## rhombohedral Al2Au3 (0001) in R-3m, 10.3 Å thick
HSE06 results
work function φ: 4.33 eV

## tetragonal CuRh2W (100) in I4/mmm, 5.8 Å thick
HSE06 results
work function φ: 4.81 eV